Simulation summary

| compound | system | method | remark | result |
|---|---|---|---|---|
| a-Ga-Zn-O (cation ratio Ga:Zn = 1:2) | Ga atom (neighbours O at 1.83, 1.84, 1.89 and 1.91 Å; nearest metal Zn at 3.09 Å; 4.34 Å from the defect) at an O vacancy with one H 2.1 Å away (charge 0; as H on metal; the missing O was bonded to 1 Ga and 3 Zn; the metals nearest to the vacant site are Ga at 1.7 Å, Zn at 2.1 Å, Zn at 2.4 Å, Zn at 2.4 Å and Zn at 3.3 Å) | HSE06 on r2SCAN geometries | a learned potential made the glass; it may ionize in a larger cell; this form is never the stable one in HSE06 | s-like net spin within the atom's PAW radius 0.006 electrons; α minus β p-electron population in the atom's PAW sphere 0.004 electrons; on-site d spin population (PAW sphere) 0.001 electrons |
| amorphous InGaZnO4 generated with a cooling rate of 270 K/ps | O atom (neighbours Zn at 2.03 Å (which has 5 O), In at 2.09 Å (4 O), Zn at 2.20 Å (5 O), In at 2.21 Å (6 O); 3.37 Å from the defect) at an O vacancy holding one H (charge 0; as H on metal; the missing O was bonded to 1 In, 1 Ga and 2 Zn; nearest metals Ga at 1.8 Å, Zn at 1.9 Å, Zn at 2.2 Å, In at 2.4 Å and Zn at 3.4 Å) | HSE06 on r2SCAN geometries | a learned potential made the glass; it may ionize in a larger cell; this form is never the stable one in HSE06 | s-like net spin within the atom's PAW radius 0.004 electrons; α minus β p-electron population in the atom's PAW sphere 0.047 electrons |
| non-crystalline In–Ga–Zn oxide with [In]:[Ga]:[Zn] = 2:3:1 | O atom (neighbours Zn at 1.98 Å (which has 4 O), Ga at 2.04 Å (5 O), In at 2.12 Å (5 O), In at 2.25 Å (6 O); 5.03 Å from the defect) at an O vacancy holding one H (charge 0; as H on metal; the missing O was bonded to 1 In and 2 Ga; nearest metals Ga at 1.7 Å, In at 2.2 Å, Ga at 2.4 Å, Ga at 3.4 Å and Ga at 3.8 Å) | r2SCAN meta-GGA | a learned potential made the glass; this form is never the stable one in HSE06 | s-like net spin within the atom's PAW radius 0.008 electrons; α minus β p-electron population in the atom's PAW sphere 0.071 electrons |
| amorphous In-Ga-Zn oxide (In:Ga:Zn = 2:1:1) | O atom (neighbours Ga at 1.91 Å (which has 4 O), Zn at 1.99 Å (4 O), Zn at 2.06 Å (4 O), In at 2.27 Å (5 O); 2.94 Å from the defect) at an O vacancy with one H 2.0 Å away (charge 0; as H on metal; the missing O was bonded to 2 In and 2 Zn; the metals nearest to the vacant site are In at 2.1 Å, In at 2.2 Å, Zn at 2.2 Å, Zn at 2.4 Å and Zn at 3.4 Å) | LAK on r2SCAN geometries | a learned potential made the glass; it may ionize in a larger cell; this form is never the stable one in HSE06 | s-like net spin within the atom's PAW radius 0.008 electrons; α minus β p-electron population in the atom's PAW sphere 0.046 electrons |
| non-crystalline In–Ga–Zn oxide with [In]:[Ga]:[Zn] = 1:1:2 | O atom (neighbours Zn at 2.02 Å (which has 4 O), Zn at 2.05 Å (4 O), Zn at 2.07 Å (5 O), In at 2.11 Å (5 O); 2.41 Å from the defect) at an O vacancy with one H 4.0 Å away (charge 0; as H on metal; the missing O was bonded to 2 In and 2 Zn; the metals nearest to the vacant site are Ga at 1.8 Å, In at 2.0 Å, Zn at 2.1 Å, Zn at 2.8 Å and Zn at 3.3 Å) | LAK on r2SCAN geometries | a learned potential made the glass; this form is never the stable one in HSE06 | s-like net spin within the atom's PAW radius 0.003 electrons; α minus β p-electron population in the atom's PAW sphere 0.050 electrons |
| a-Ga-Zn-O (cation ratio Ga:Zn = 5:1) | Ga atom (neighbours O at 1.88, 1.93, 2.04 and 2.19 Å; H at 1.71 Å; nearest metal Ga at 2.67 Å; 1.71 Å from the defect) at an O vacancy holding one H (charge 0; as H on metal; the missing O was bonded to 2 Ga and 1 Zn; nearest metals Ga at 1.8 Å, Zn at 2.0 Å, Ga at 2.2 Å, Ga at 2.6 Å and Ga at 2.8 Å) | HSE06 on r2SCAN geometries | a learned potential made the glass; it may ionize in a larger cell; this form is never the stable one in HSE06 | s-like net spin within the atom's PAW radius 0.022 electrons; α minus β p-electron population in the atom's PAW sphere 0.024 electrons; on-site d spin population (PAW sphere) 0.014 electrons |
| amorphous In-Ga oxide (In:Ga = 1:5) | In atom (neighbours O at 2.13, 2.13, 2.13, 2.14, 2.25 and 2.35 Å; nearest metal Ga at 3.15 Å; 4.86 Å from the defect) at an O vacancy holding one H (charge 0; as H on metal; the missing O was bonded to 1 In and 2 Ga; nearest metals Ga at 1.7 Å, In at 1.9 Å, Ga at 2.3 Å, Ga at 3.3 Å and In at 3.4 Å) | r2SCAN meta-GGA | a learned potential made the glass; this form is never the stable one in HSE06 | s-like net spin within the atom's PAW radius 0.004 electrons; α minus β p-electron population in the atom's PAW sphere 0.002 electrons; on-site d spin population (PAW sphere) 0.001 electrons |
| a-Ga-Zn-O (cation ratio Ga:Zn = 1:5) | Zn atom (neighbours O at 1.89, 1.96 and 2.09 Å; H at 1.69 Å; nearest metal Zn at 2.71 Å; 1.69 Å from the defect) at an O vacancy holding one H (charge 0; as H on metal; the missing O was bonded to 1 Ga and 2 Zn; nearest metals Ga at 1.8 Å, Zn at 1.9 Å, Zn at 1.9 Å, Zn at 3.2 Å and Zn at 3.3 Å) | LAK on r2SCAN geometries | a learned potential made the glass; it may ionize in a larger cell; this form is never the stable one in HSE06 | s-like net spin within the atom's PAW radius 0.002 electrons; α minus β p-electron population in the atom's PAW sphere 0.006 electrons; on-site d spin population (PAW sphere) 0.009 electrons |
| non-crystalline In–Ga–Zn oxide with [In]:[Ga]:[Zn] = 1:4:1 | In atom (neighbours O at 2.02, 2.11, 2.13, 2.15 and 2.29 Å; nearest metal Ga at 2.91 Å; 5.43 Å from the defect) at an O vacancy holding one H (charge 0; as H on metal; the missing O was bonded to 1 In and 2 Ga; nearest metals Ga at 1.7 Å, Ga at 1.9 Å, In at 2.4 Å, Ga at 3.4 Å and Zn at 3.5 Å) | LAK on r2SCAN geometries | a learned potential made the glass; it may ionize in a larger cell; this form is never the stable one in HSE06 | s-like net spin within the atom's PAW radius 0.006 electrons; α minus β p-electron population in the atom's PAW sphere 0.001 electrons; on-site d spin population (PAW sphere) 0.001 electrons |